DFT results

When In5TiZr4 (P4/mmm) is calculated with r2SCAN, the nearest neighbours (Ti–In) is 3.03 Å, the nearest neighbours (In–In) is 3.11 Å and the nearest neighbours (Zr–Zr) is 3.11 Å.